Simulation summary

## cubic SrCl2, P = 1 GPa
DFT-PBEsol results
K0: 43 GPa
expt.: SrCl2 (fluorite, Fm-3m) at ambient pressure: bulk modulus = 33.5 GPa (300 K, adiabatic, from single-crystal constants, pulse ultrasonic elastic constants)

## MgBeSe2 (space group P3m1)
DFT-PBEsol results
K0: 58 GPa

## potassium scandium telluride KScTe2 (space group R-3m)
DFT-PBEsol results
K0: 33 GPa

## MgPb3Se4 (space group Pm-3m)
DFT-PBEsol results
K0: 55 GPa